Calculated properties

When a pair of neutral Ca and Cr atoms in vacuum (zero of energy at infinitely separated atoms, lowest electronic state obtained) is calculated with scalar-relativistic LDA (remark: not checked against measurements), the interaction energy (1.1 Å apart) is 41.97 eV, the interaction energy (1.2 Å apart) is 26.18 eV, the interaction energy (1.3 Å apart) is 16.01 eV, the interaction energy (1.4 Å apart) is 9.582 eV, the interaction energy (1.5 Å apart) is 5.674 eV and the interaction energy (1.6 Å apart) is 3.427 eV.